Ac1 Mg2 Pt1 [Cmcm, orthorhombic] / r2SCAN / electrons per atom (filled shells, Ac 6d): 2.8 / band centre from the Fermi level (filled shells, Ac 6d): -2.19 eV / electrons per atom (filled shells, Ac 5f): 0.5 / band centre from the Fermi level (filled shells, Ac 5f): -2.05 eV / electrons per atom (filled shells, Pt 5d): 9.2 / band centre from the Fermi level (filled shells, Pt 5d): -3.44 eV
CaZn2Ga2 [I4/mmm] / r2SCAN / nearest neighbours (Ga–Ga): 2.48 Å / nearest neighbours (Zn–Ga): 2.54 Å / nearest neighbours (Ca–Ga): 3.21 Å
Ca1 Ir8 La3 [R3m, rhombohedral] / r2SCAN / permittivity at 633 nm (ε1): -13 / permittivity at 633 nm (ε2): 36
Fe2 K1 Rb1 Se4 [C2, monoclinic] / r2SCAN+rVV10 / electron mass (at 3° from c): 2.2 m_e / electron mass (at 3° from the normal to the bc plane): 8.9 m_e / electron mass (along b): 10 m_e